Calculated properties

[WC] hexagonal cadmium telluride: C33 = 71.85 GPa, C44 = 11.68 GPa, isotropic Poisson ratio (VRH) = 0.350, longitudinal acoustic velocity (polycrystalline average) = 3.209 km s⁻¹, polycrystalline transverse sound velocity = 1.540 km s⁻¹, ΘD (elastic) = 159.2 K; vs experiment: CdTe (F-43m): longitudinal speed of sound = 3.08 km/s; CdTe (sphalerite, F-43m): Debye temperature = 163 K (0 K); CdTe (zincblende, F-43m): Poisson's ratio = 0.41, transverse speed of sound = 1.7 km/s (300 K)
[GGA-PBEsol] rock-salt hafnium carbide: volume per atom = 12.3 Å^3/atom